First-principles data

r²SCAN run on LuCd2 (space group #191) finished: optical dielectric constant (real part, 633 nm) = -8.4, ε″(633 nm) = 12
r²SCAN run on PrCuCd (space group P-62m) finished: optical dielectric constant (real part, 633 nm) = -1.6, ε″(633 nm) = 20
r²SCAN+rVV10 run on CaLaSe2 (space group #141) finished: optical dielectric constant (real part, 633 nm) = 1.7, ε″(633 nm) = 2.8
r²SCAN+rVV10 run on La10Bi3Te3 (space group P-62m) finished: optical dielectric constant (real part, 633 nm) = -0.43, ε″(633 nm) = 8.3